{"compound": "Mg3Pd2AuGa3", "space_group": "P-62m", "method": "DFT-r2SCAN", "L*": 87, "CIELAB a* (+ red, − green)": 0.00, "color parameter b*": 16, "CIELAB chroma C*": 16}
{"compound": "C12H10FN3O", "space_group": "P2_1", "method": "r2SCAN+rVV10", "principal EFG component Vzz at the O site [×10²¹ V/m²]": 23.8, "EFG asymmetry parameter η at the O site": 0.50, "O NQCC (absolute value) [MHz]": 14.7, "highest zero-field quadrupole resonance frequency of the O nuclei [MHz]": 4.23, "principal EFG component Vzz at the F site [×10²¹ V/m²]": 27.6, "EFG asymmetry parameter η at the F site": 0.16}
{"compound": "Pu2RbCl7", "space_group": "Cmmm", "method": "r2SCAN+rVV10", "electron band mass [m_0]": 6.70}
{"compound": "LiEuPSe4", "space_group": "Ama2", "method": "r2SCAN+rVV10", "me*[100] [m_0]": 0.80, "electron effective mass me* along the b direction [m_0]": 0.89, "me* along c [m_0]": 1.1}